Simulation summary

When a neutral N interstitial in Hf2AgZn2 [P4/mbm] (30-atom cell) is calculated with r2SCAN, the max. displacement of host atoms is 0.379 Å.